Computed values

Compound, Space group, System, Theory, Average DOS within approximately ±0.4 eV of the Fermi level [states/eV per atom]
Bi2Se, "P-3m1, #164", +2.4% biaxial strain in the (10-10) plane, PW91, 0.418